First-principles data

Li4MnVCo2P4 [I-42m] by revPBE (remark: doubtful: it includes the strain energy of another functional's geometry) => excess enthalpy over a mechanical mixture of P-4m2 Li2MnCoP2 and P-4m2 Li2VCoP2 -0.141 meV/atom